{"formula": "K3IrF6", "sg": "P2_1/c, No. 14", "xc": "r²SCAN", "electron effective mass along b [mₑ]": 4.9, "electron effective mass along [100] [mₑ]": 6.0, "effective electron mass along c* [mₑ]": 16}
{"formula": "Gd3AlS6", "sg": "Cmc2_1, No. 36", "xc": "r²SCAN", "electron effective mass along [100] [mₑ]": 0.84, "electron effective mass along b [mₑ]": 6.6, "electron mass parallel to the c-axis [mₑ]": 15}
{"formula": "PdPtS4", "sg": "C2/m", "xc": "r2SCAN+rVV10", "effective electron mass along c* [mₑ]": 0.33, "electron effective mass along b [mₑ]": 0.84, "electron effective mass along [100] [mₑ]": 0.85}
{"formula": "Cs3AcNb2O8", "sg": "P-3m1, No. 164", "xc": "r²SCAN", "me* in the ab plane [mₑ]": 0.85, "electron mass parallel to the c-axis [mₑ]": 1.5}
{"formula": "SrPH", "sg": "P21/m", "xc": "r²SCAN", "electron effective mass in a direction tilted 6 degrees from the perpendicular to the ab plane [mₑ]": 0.28, "electron effective mass along b [mₑ]": 0.52, "electron mass 6° off the a-axis [mₑ]": 0.71}
{"formula": "6H-rubidium magnesium hydride", "xc": "r²SCAN", "me* in the ab plane [mₑ]": 0.39, "electron mass parallel to the c-axis [mₑ]": 0.45}
{"formula": "Th2N2Te", "sg": "I4/mmm, No. 139", "xc": "r²SCAN", "me* in the ab plane [mₑ]": 0.71, "electron mass parallel to the c-axis [mₑ]": 1.1}
{"formula": "SnGe2O4", "sg": "P42/mbc", "xc": "r²SCAN", "me* in the ab plane [mₑ]": 0.44, "electron mass parallel to the c-axis [mₑ]": 0.43}
{"formula": "K5H3F2", "sg": "C2/m", "xc": "r²SCAN", "electron effective mass along b [mₑ]": 0.72, "effective mass mn* for electrons 3° away from the c axis [mₑ]": 0.83, "electron effective mass m* along a direction tilted 3° from the reciprocal axis a* [mₑ]": 3.1}
{"formula": "LaPu2N4", "sg": "Cmc2_1, No. 36", "xc": "r²SCAN", "electron mass parallel to the c-axis [mₑ]": 0.61, "electron effective mass along [100] [mₑ]": 1.9, "electron effective mass along b [mₑ]": 3.5}
{"formula": "lanthanum titanium oxynitride", "sg": "I2_12_12_1, No. 24", "xc": "r²SCAN", "electron effective mass along [100] [mₑ]": 0.60, "electron effective mass along b [mₑ]": 0.71, "electron mass parallel to the c-axis [mₑ]": 4.2}
{"formula": "C14H12ClN5", "sg": "P-1, No. 2", "xc": "r2SCAN+rVV10", "effective electron mass at 20° to the b* axis [mₑ]": 9.3, "electron mass 20° off the a-axis [mₑ]": 12, "electron effective mass in a direction tilted 10 degrees from the perpendicular to the ab plane [mₑ]": 35}
{"formula": "C4H6F4Li2N2O11S4", "sg": "P-1, No. 2", "xc": "r2SCAN+rVV10", "electron mass 17° off the a-axis [mₑ]": 41}
{"formula": "Ga2TeS2", "sg": "Cc", "xc": "r2SCAN+rVV10", "electron mass 14° off the a-axis [mₑ]": 0.30, "electron effective mass in a direction tilted 14 degrees from the perpendicular to the ab plane [mₑ]": 0.53, "electron effective mass along b [mₑ]": 0.55}
{"formula": "Li3AgS2", "sg": "Ibam, No. 72", "xc": "r²SCAN", "electron effective mass along [100] [mₑ]": 0.42, "electron mass parallel to the c-axis [mₑ]": 0.44, "electron effective mass along b [mₑ]": 0.48}
{"formula": "LiPbSbS3", "sg": "P21/m", "xc": "r²SCAN", "electron effective mass along b [mₑ]": 0.18, "electron mass 9° off the a-axis [mₑ]": 0.33, "electron effective mass in a direction tilted 9 degrees from the perpendicular to the ab plane [mₑ]": 1.2}